Simulation summary

compound	space group	system	theory	remark	result
ordered Hf0.5Ti0.5IrNi2Ge2	I4mm	-	HSE06	doubtful: the cell and its end members may not have kept one structure	formation energy referenced to the P4mm phases of TiIrNi2Ge2 and HfIrNi2Ge2 4.155 meV atom⁻¹
Pt3PdS8	R-3m	-	rev-vdW-DF2	-	average electron effective mass 0.35 mₑ
NiAl5 (110) surface	P4/mmm	7.9 Å film	MACE-MPA-0 (machine-learned potential)	-	surface energy per unit area 1.11 J/m²
BaZnCl4	Pbcn	-	r2SCAN+D4	-	enthalpy of formation -2.22 eV/atom
Zr8N2O (010) surface	C2/m	3.8 Å film	HSE12s	-	vacuum work function 3.14 eV
ZrBrCl	P21/m	sheet, 1 layer	mBEEF	doubtful	average electron effective mass 0.63 mₑ
CrPt5P	P4/mmm	antimony incorporated on the chromium sublattice (Sb(Cr)), 1 in 4	r²SCAN	-	lattice parameter a 3.924 Å; unit-cell parameter c 6.970 Å; mean distance between the dopant and its 12 nearest neighbours 2.847 Å; ΔV_atom/V_atom 1.692 %
Sc3Pd2Ga4	P-6	-	PBEsol	-	mean density of states in a window of roughly ±0.4 eV centred on EF 0.388 states/eV per atom
La5As4Bi (11-20) surface	R-3m	4.4 Å film	HSE06	-	calculated E_gap 1.37 eV
YCo2Ga2	I4/mmm	(100) surface, 4.0 Å film	r²SCAN	-	mean density of states in a window of roughly ±0.2 eV centred on EF 0.961 states/eV per atom; spin polarisation of the electronic states near the Fermi level -42.78 %; largest single-site spin moment (m_max) 1.557 μ_B
Sr2TiPtO6 (100) surface	I4/m	11.0 Å film	r²SCAN	-	surface energy per unit area 1.40 J/m²
MgLa3Al2 (110) surface	P4/mmm	10.6 Å film	rev-vdW-DF2	doubtful: it includes the strain energy of another functional's geometry	surface energy per unit area 1.00 J/m²
L12 Ni3Ge	Pm-3m	gallium incorporated on the germanium sublattice (Ga(Ge)), 1 in 8	LDA	-	mean density of states in a window of roughly ±0.4 eV centred on EF 0.774 states/eV per atom
TiTaC2 (10-10) surface	P-3m1	6.3 Å film	HSE06	-	mean density of states in a window of roughly ±0.2 eV centred on EF 0.161 states/eV per atom
Tl2ZrF6	P-3m1	indium incorporated on the thallium sublattice (In(Tl)), 1 in 6	HSE06	-	calculated maximum bandgap in the neighbourhood of the Fermi energy 4.764 eV; calculated E_gap (HOMO-LUMO) 4.764 eV
Hf5MoN6	P-62m	(10-10) surface, 13.8 Å film	HLE17	-	mean density of states in a window of roughly ±0.2 eV centred on EF 0.402 states/eV per atom
Sr4Sb2N	-	slab cut parallel to the (100) plane, about 10 Å thick (on the ordered crystal's own axes), with Bi for the outermost Sb	PBEsol	-	mean density of states in a window of roughly ±0.2 eV centred on EF 1.055 states/eV per atom
A-type yttrium oxide (10-11) surface	-	11.1 Å film	r2SCAN+D3(BJ)	-	ionization energy 1.85 eV
Cs2SrZn2Se4 (010) surface	C2/m	4.2 Å film	MS0	-	E_vac − E_CBM 2.10 eV
CuMoO4-III	P-1	(001) surface, 17.4 Å film	PBEsol	not the ground state; doubtful: two programs disagree under PBEsol	magnetic moment per atom 0.14 Bohr magnetons per atom
RhSb	Pnma	(001) surface, 15.8 Å film	vdW-DF3-opt1	doubtful: it includes the strain energy of another functional's geometry	surface energy per unit area 1.19 J/m²
boron monoselenide (BSe)	Fmm2	free-standing 2D crystal, 4 layers	HISS	-	calculated lowest direct bandgap 4.290 eV
B2 ScCo (110) surface	-	6.5 Å film	PBEsol	doubtful	magnetic moment per atom 0.02 Bohr magnetons per atom
NbTe5	Cmcm	neutral Nb interstitial, 36-atom cell	r2SCAN+D3(BJ)	-	mean density of states in a window of roughly ±0.4 eV centred on EF 0.327 states/eV per atom